Calculated properties

surface reaction BHCl2_ads → BHCl_ads + Cl_ads on single-crystal Ru(0001); r2SCAN+rVV10//rev-vdW-DF2 (remark: not checked against measurements); reaction energy relative to isolated adsorbed species, without coadsorbate interactions -0.86 eV
gas-phase dissociative ionization e⁻ + Zn(MeCp) → Zn + MeCp⁺ + 2 e⁻; PBE0-D3(BJ)//ωB97X-D3(BJ) (remark: not checked against measurements; a ground state's spin is unsure); thermochemical threshold Eth(0 K) 8.49 eV